At the DD-r²SCAN + one-dimensional multiphonon theory with HSE06 coupling level, interstitial Li in monoclinic HfO2 (P21/c) (net spin 1 μB at charge 0 and 0 μB at charge -1) (remark: one charge is never the lowest (negative U); near or past the s-wave limit, so it only shows fast capture; such values missed their lab check badly, and real capture can be far faster) shows a direct multiphonon capture cross-section at 300 K (electron capture at charge 0) of 2.9e-14 cm². According to r²SCAN + one-dimensional multiphonon theory with HSE06 coupling, the Feᵢ defect in 4H-carborundum (total magnetization (μB): 3 for q = +1, 2 for q = 0, metastable minimum for q = 0) (remark: from an extrapolated curve; other routes probably dominate; such values missed their lab check badly, and real capture can be far faster) has a direct multiphonon capture cross-section at 300 K (hole capture at charge 0) of 1.4e-21 cm².